First-principles data

Mg$_2$La$_3$Ag in No. 12, hafnium substituting for lanthanum (next to 4 Ag, 6 La and 4 Mg), 1 in 12 | r²SCAN+SOC | DOS within ~0.4 eV of E$_F$ 0.996 states/eV per atom
Mn3Ru3ZnP4 in P-6m2 | r²SCAN+rVV10 | DOS within ~0.4 eV of E$_F$ 0.456 states/eV per atom | DOS spin polarization near E$_F$ -13.15 % | largest single-site spin moment (m$_{max}$) 3.165 μB
ScNbPd14 in P4/mmm, neutral Pd vacancy (site 1 of 5), 32-atom cell | GGA-PBEsol | DOS within ~0.4 eV of E$_F$ 1.038 states/eV per atom
Pt5Ag4 in I4/mmm | GGA-PBEsol | DOS within ~0.4 eV of E$_F$ 0.776 states/eV per atom